[PBEsol] GaAlNP in Pmc2₁, no. 26: minimum optical phonon frequency ω_min at the Γ point (imaginary modes negative) = 102.0 cm⁻¹
[PBE+D3(BJ)] 1T-HfSe₂ in P3̄m1, no. 164, -1.5% uniaxial strain along [11-20], other dimensions held: minimum optical phonon frequency ω_min at the Γ point (imaginary modes negative) = 98.59 cm⁻¹
[PBEsol] LiCaBi in F4̄3m, no. 216: minimum optical phonon frequency ω_min at the Γ point (imaginary modes negative) = 169.1 cm⁻¹
[PBE] rhombohedral BaTiO3 in R3m: minimum optical phonon frequency ω_min at the Γ point (imaginary modes negative) = 155.3 cm⁻¹, average electronic part of the relative permittivity = 5.505, directionally averaged long-wavelength refractive index = 2.346, birefringence Δn (ne − no) = -0.144 [measured: BaTiO3 (P4mm): electronic permittivity 5.4, size of the birefringence 0.07 (single crystal); BaTiO3 (cubic): refractive index 2.42 (at 633 nm, above Curie temperature)]
[PET-OMat-S+D3(BJ) (machine-learned potential)] Ag2BiPS4 in C2/m: minimum optical phonon frequency ω_min at the Γ point (imaginary modes negative) = -260.1 cm⁻¹
[r²SCAN] matlockite-type BaFI in P4/nmm, no. 129, -0.75% uniaxial strain along [110]: minimum optical phonon frequency ω_min at the Γ point (imaginary modes negative) = 64.45 cm⁻¹, average electronic part of the relative permittivity = 3.468, directionally averaged long-wavelength refractive index = 1.862
[PBE] Cu2NCl in C2: minimum optical phonon frequency ω_min at the Γ point (imaginary modes negative) = 75.00 cm⁻¹
[SevenNet-0 (machine-learned potential)] GeCO₄ in P2, no. 3: minimum optical phonon frequency ω_min at the Γ point (imaginary modes negative) = 71.36 cm⁻¹
[SevenNet-0 (machine-learned potential)] MgZnO₂ in P3m1, no. 156: minimum optical phonon frequency ω_min at the Γ point (imaginary modes negative) = 81.62 cm⁻¹
[MACE-MPA-0 (machine-learned potential)] Mo₂Si₃C₅ in P3m1, no. 156: minimum optical phonon frequency ω_min at the Γ point (imaginary modes negative) = 72.16 cm⁻¹
[BLYP] Cd₃ZnN in Pm3̄m, no. 221: minimum optical phonon frequency ω_min at the Γ point (imaginary modes negative) = -27.77 cm⁻¹
[PET-OMAD-S (machine-learned potential)] LiAlW₂O₈ in P2, no. 3: minimum optical phonon frequency ω_min at the Γ point (imaginary modes negative) = 101.7 cm⁻¹
[PET-MAD-S 1.6 (machine-learned potential)] HfW₂N₃ in P3̄m1, no. 164: minimum optical phonon frequency ω_min at the Γ point (imaginary modes negative) = -77.38 cm⁻¹
[r²SCAN] MgCdSTe in P3m1, no. 156: minimum optical phonon frequency ω_min at the Γ point (imaginary modes negative) = 41.92 cm⁻¹
[PBEsol+D3] trigonal Te in P3₁21, no. 152, +1% biaxial strain in the (10-10) plane: minimum optical phonon frequency ω_min at the Γ point (imaginary modes negative) = 66.59 cm⁻¹
[MACE-MPA-0 (machine-learned potential)] NbMo in Cmmm, no. 65, at 16 GPa: minimum optical phonon frequency ω_min at the Γ point (imaginary modes negative) = 195.6 cm⁻¹